[MACE-MPA-0 (machine-learned potential)] KCoF₃ (space group No. 123), uniaxial strain ∥ [110]: -0.8%: total energy per atom referenced to zero strain = 0.204 meV/atom, uniaxial stress (+ tensile, − compressive) = -0.574 GPa
[r²SCAN+rVV10] TaN (space group No. 189): density of states at the Fermi level = 0.084 states/eV per atom